First-principles data

Al₂O₃ on In₀.₅Ga₀.₅As(001) (cation-term.), Ga atom (bonded to 1 O at 1.84 Å, 1 F at 1.87 Å and 2 As at 2.45 to 2.54 Å; bonded to the added F; 0.6 Å into the In0.5Ga0.5As from the interface) at a Ga dangling bond (backed by two As and one O) with added F (charge 0; at the interface) in a stack by HSE06 (remark: one small model of the interface; the alloy is an ordered stand-in) => IAO partial charge on Ga in the ground state 0.75 e
SiO2 on GaN(1-100), Ga atom (bonded to 3 N at 1.86 to 1.88 Å; 0.0 Å from the defect's centre; 1.0 Å into the GaN from the interface) at a Ga dangling bond (backed by three N) (charge +1; 1.0 Å into the GaN from the interface) in a stack by HSE06 (remark: one small model of the interface) => IAO partial charge on Ga in the ground state 0.99 e
Al₀.₂₅Ga₀.₇₅N grown pseudomorphically on GaN(0001), Ga atom (bonded to 3 N at 1.98 to 2.10 Å and 1 Ga at 2.67 Å; 1.8 Å from the defect's centre; 1.7 Å into the Al0.25Ga0.75N from the interface at the Ga face (0001) of GaN) at an N vacancy (charge -1; 1.0 Å into the Al0.25Ga0.75N from the interface at the Ga face (0001) of GaN) in a stack by HSE06 (remark: one small model of the interface; the alloy is an ordered stand-in) => IAO partial charge on Ga in the ground state 0.54 e